Crystal; Symmetry; System; Method; Remark; Result
Cr3Si-type Mo3Sn; -; Ti_{Sn} defect, site fraction 1/8; PBEsol; -; electronic density of states near the Fermi level (within about 0.4 eV) 0.596 states/eV per atom
PtTe; R-3m; Mg substituting for Pt, 7.14% Mg; r²SCAN+rVV10; -; electronic density of states near the Fermi level (within about 0.4 eV) 0.466 states/eV per atom
ScPt9Sn2; #123; Bi_{Sn} defect, site fraction 1/4; PBEsol; -; electronic density of states near the Fermi level (within about 0.4 eV) 0.422 states/eV per atom
Ru2Si; #12; neutral Ru_{Si} defect, 36-atom supercell; PBEsol; -; electronic density of states near the Fermi level (within about 0.4 eV) 0.749 states/eV per atom
YbNiGa; Pnma; -; HSEsol; -; electronic density of states near the Fermi level (within about 0.4 eV) 0.547 states/eV per atom
rhombohedral Sb; -; Sc_{Sb} defect, dopant: Sc, 6.25%; PBEsol; -; electronic density of states near the Fermi level (within about 0.4 eV) 0.249 states/eV per atom
VCo2Pt; P4/mmm; neutral Co vacancy, 32-atom cell; r2SCAN; doubtful; "electronic density of states near the Fermi level (within about 0.4 eV) 0.732 states/eV per atom; electron spin polarization in an energy window around EF -74.77 %; total spin magnetic moment of the cell 6.096 Bohr magnetons; max. atomic spin moment ms 1.742 Bohr magnetons"
NbWIrO9; #143; -; HSE06; -; electronic density of states near the Fermi level (within about 0.4 eV) 0.247 states/eV per atom
Y2IrNi3Ga4; #21; Pt_{Ni} defect (4-fold site), site fraction 1/9; vdW-DF3-opt1; -; electronic density of states near the Fermi level (within about 0.4 eV) 0.598 states/eV per atom
HfAuAg; #107; neutral H_{i} defect, 27-atom supercell; r2SCAN; -; electronic density of states near the Fermi level (within about 0.4 eV) 0.394 states/eV per atom
RhNi3Al4; #123; Cu_{Ni} defect (site 1 of 2), site fraction 1/12; r2SCAN; -; electronic density of states near the Fermi level (within about 0.4 eV) 0.438 states/eV per atom
ScIBr; #11; -; vdW-DF-C09; -; electronic density of states near the Fermi level (within about 0.4 eV) 0.694 states/eV per atom